Calculated properties

| crystal | symmetry | system | method | result |
|---|---|---|---|---|
| SrZnGa₂S₅ | No. 19 | - | r²SCAN | density 3.59 g cm⁻³; decomposition energy (negative if stable) 98 meV/atom; cohesive energy per atom 3.83 eV atom⁻¹ |
| HfZn3 | Cmcm | - | r²SCAN | volume per atom 15.7 Å^3/atom |
| MgAl₃GeN₅ | No. 113 | - | r²SCAN | net spin moment 0.00 μB per atom |
| Mg₂TeSe | No. 33 | - | HSE06 | net spin moment 0.00 μB per atom |
| GdO₂ | No. 12 | - | r²SCAN | shear modulus of elasticity 58 GPa; Young's modulus 154 GPa |
| B₂₉P | No. 1 | no spin | r²SCAN | shear modulus of elasticity 199 GPa; Young's modulus 447 GPa |
| MgZn₁₂Sc₁₁O₁₂ | No. 2 | no spin | r²SCAN | formation energy per atom -2.20 eV atom⁻¹ |
| Mn2NiAl3 | P4/mmm | - | r²SCAN | net spin moment 0.00 μB per atom |
| SbSe₃ | No. 2 | - | r2SCAN+rVV10 | net spin moment 0.00 μB per atom |
| FeNi₂Ge₂As | No. 62 | - | r²SCAN | largest site-resolved magnetic moment 1.89 μB; magnetization 0.00 T; absolute spin polarisation at the Fermi level 0.00 %; energy of the lowest non-ferromagnetic order relative to the ferromagnetic state -47.1 meV per magnetic atom |
| MnTcF₆ | No. 13 | - | r2SCAN+U | compression modulus 22 GPa |
| Ti2Nb7WSe16 | P-6m2 | - | r2SCAN+rVV10 | volume per atom 20.6 Å^3/atom |